First-principles data

1. Cu3S3Tl (space group No. 223): DFT-r2SCAN volume-normalized absorption cross section of a small nanosphere in water (400–700 nm) 7.4 μm²/μm³, volume-normalized absorption cross section of a small nanosphere in water (700–1350 nm) 21 μm²/μm³
2. La4Pd2Ru (space group No. 12): DFT-r2SCAN volume-normalized absorption cross section of a small nanosphere in water (400–700 nm) 16 μm²/μm³, volume-normalized absorption cross section of a small nanosphere in water (700–1350 nm) 5.5 μm²/μm³
3. HfPd3Pt4 (space group Immm): DFT-r2SCAN volume-normalized absorption cross section of a small nanosphere in water (400–700 nm) 14 μm²/μm³, volume-normalized absorption cross section of a small nanosphere in water (700–1350 nm) 3.6 μm²/μm³
4. Y2MgRh4Sn3 (space group P-4m2): DFT-r2SCAN volume-normalized absorption cross section of a small nanosphere in water (400–700 nm) 21 μm²/μm³, volume-normalized absorption cross section of a small nanosphere in water (700–1350 nm) 6.6 μm²/μm³
5. Al4SrZn6 (space group No. 187): DFT-r2SCAN volume-normalized absorption cross section of a small nanosphere in water (400–700 nm) 7.5 μm²/μm³, volume-normalized absorption cross section of a small nanosphere in water (700–1350 nm) 2.0 μm²/μm³
6. AgAl3Sn2Y3 (space group No. 189): DFT-r2SCAN volume-normalized absorption cross section of a small nanosphere in water (400–700 nm) 13 μm²/μm³, volume-normalized absorption cross section of a small nanosphere in water (700–1350 nm) 3.8 μm²/μm³
7. HfZn4 (space group Imma): DFT-r2SCAN volume-normalized absorption cross section of a small nanosphere in water (400–700 nm) 16 μm²/μm³, volume-normalized absorption cross section of a small nanosphere in water (700–1350 nm) 4.8 μm²/μm³
8. AgCa4Cu3 (space group No. 25): DFT-r2SCAN volume-normalized absorption cross section of a small nanosphere in water (400–700 nm) 39 μm²/μm³, volume-normalized absorption cross section of a small nanosphere in water (700–1350 nm) 6.1 μm²/μm³
9. La2PPt2Sb (space group No. 156): DFT-r2SCAN volume-normalized absorption cross section of a small nanosphere in water (400–700 nm) 13 μm²/μm³, volume-normalized absorption cross section of a small nanosphere in water (700–1350 nm) 5.4 μm²/μm³
10. Ta8Tc (space group No. 139): DFT-r2SCAN volume-normalized absorption cross section of a small nanosphere in water (400–700 nm) 13 μm²/μm³, volume-normalized absorption cross section of a small nanosphere in water (700–1350 nm) 6.1 μm²/μm³
11. Ni6SbW (space group No. 25): DFT-r2SCAN volume-normalized absorption cross section of a small nanosphere in water (400–700 nm) 11 μm²/μm³, volume-normalized absorption cross section of a small nanosphere in water (700–1350 nm) 3.6 μm²/μm³
12. K2AgCl3F (space group Immm): r2SCAN+rVV10 volume-normalized absorption cross section of a small nanosphere in water (400–700 nm) 7.7 μm²/μm³, volume-normalized absorption cross section of a small nanosphere in water (700–1350 nm) 28 μm²/μm³
13. RuSn (space group No. 221): DFT-r2SCAN volume-normalized absorption cross section of a small nanosphere in water (400–700 nm) 14 μm²/μm³, volume-normalized absorption cross section of a small nanosphere in water (700–1350 nm) 6.4 μm²/μm³
14. NbSn2Ta4 (space group No. 166): DFT-r2SCAN volume-normalized absorption cross section of a small nanosphere in water (400–700 nm) 11 μm²/μm³, volume-normalized absorption cross section of a small nanosphere in water (700–1350 nm) 4.5 μm²/μm³
15. La4Ag3In (space group R-3m): DFT-r2SCAN volume-normalized absorption cross section of a small nanosphere in water (400–700 nm) 23 μm²/μm³, volume-normalized absorption cross section of a small nanosphere in water (700–1350 nm) 6.7 μm²/μm³
16. AgNb3Pd (space group No. 107): DFT-r2SCAN volume-normalized absorption cross section of a small nanosphere in water (400–700 nm) 10 μm²/μm³, volume-normalized absorption cross section of a small nanosphere in water (700–1350 nm) 3.8 μm²/μm³
17. Ca3Ga2Pt4 (space group No. 12): DFT-r2SCAN volume-normalized absorption cross section of a small nanosphere in water (400–700 nm) 23 μm²/μm³, volume-normalized absorption cross section of a small nanosphere in water (700–1350 nm) 6.2 μm²/μm³
18. BaCaGa4 (space group Imm2): DFT-r2SCAN volume-normalized absorption cross section of a small nanosphere in water (400–700 nm) 9.2 μm²/μm³, volume-normalized absorption cross section of a small nanosphere in water (700–1350 nm) 2.9 μm²/μm³
19. PdSeS (space group P3m1): r2SCAN+rVV10 volume-normalized absorption cross section of a small nanosphere in water (400–700 nm) 13 μm²/μm³, volume-normalized absorption cross section of a small nanosphere in water (700–1350 nm) 3.9 μm²/μm³
20. LaY2Al (space group Immm): DFT-r2SCAN volume-normalized absorption cross section of a small nanosphere in water (400–700 nm) 17 μm²/μm³, volume-normalized absorption cross section of a small nanosphere in water (700–1350 nm) 4.9 μm²/μm³
21. CuRu5V4 (space group No. 123): DFT-r2SCAN volume-normalized absorption cross section of a small nanosphere in water (400–700 nm) 6.5 μm²/μm³, volume-normalized absorption cross section of a small nanosphere in water (700–1350 nm) 2.5 μm²/μm³
22. SrYIn2 (space group P4/mmm): DFT-r2SCAN volume-normalized absorption cross section of a small nanosphere in water (400–700 nm) 18 μm²/μm³, volume-normalized absorption cross section of a small nanosphere in water (700–1350 nm) 5.9 μm²/μm³
23. Ta4AuZnC2 (space group P-6m2): DFT-r2SCAN volume-normalized absorption cross section of a small nanosphere in water (400–700 nm) 13 μm²/μm³, volume-normalized absorption cross section of a small nanosphere in water (700–1350 nm) 5.0 μm²/μm³
24. Zr2NbB6 (space group P6/mmm): DFT-r2SCAN volume-normalized absorption cross section of a small nanosphere in water (400–700 nm) 15 μm²/μm³, volume-normalized absorption cross section of a small nanosphere in water (700–1350 nm) 6.4 μm²/μm³
25. Ge3Y5 (space group No. 193): DFT-r2SCAN volume-normalized absorption cross section of a small nanosphere in water (400–700 nm) 14 μm²/μm³, volume-normalized absorption cross section of a small nanosphere in water (700–1350 nm) 4.5 μm²/μm³
26. NdCoSi3 (space group I4mm): DFT-r2SCAN volume-normalized absorption cross section of a small nanosphere in water (400–700 nm) 12 μm²/μm³, volume-normalized absorption cross section of a small nanosphere in water (700–1350 nm) 3.9 μm²/μm³
27. In6PtSr2 (space group No. 164): DFT-r2SCAN volume-normalized absorption cross section of a small nanosphere in water (400–700 nm) 20 μm²/μm³, volume-normalized absorption cross section of a small nanosphere in water (700–1350 nm) 3.5 μm²/μm³
28. Ge4PrRh6 (space group No. 187): DFT-r2SCAN volume-normalized absorption cross section of a small nanosphere in water (400–700 nm) 14 μm²/μm³, volume-normalized absorption cross section of a small nanosphere in water (700–1350 nm) 4.3 μm²/μm³
29. ZrTaIr2 (space group Amm2): DFT-r2SCAN volume-normalized absorption cross section of a small nanosphere in water (400–700 nm) 9.9 μm²/μm³, volume-normalized absorption cross section of a small nanosphere in water (700–1350 nm) 4.2 μm²/μm³
30. W5Mo (space group Cmmm): DFT-r2SCAN volume-normalized absorption cross section of a small nanosphere in water (400–700 nm) 10 μm²/μm³, volume-normalized absorption cross section of a small nanosphere in water (700–1350 nm) 5.4 μm²/μm³
31. AgCd3Pd2 (space group No. 123): DFT-r2SCAN volume-normalized absorption cross section of a small nanosphere in water (400–700 nm) 31 μm²/μm³, volume-normalized absorption cross section of a small nanosphere in water (700–1350 nm) 2.2 μm²/μm³
32. Al5LaNiPd (space group No. 44): DFT-r2SCAN volume-normalized absorption cross section of a small nanosphere in water (400–700 nm) 14 μm²/μm³, volume-normalized absorption cross section of a small nanosphere in water (700–1350 nm) 6.0 μm²/μm³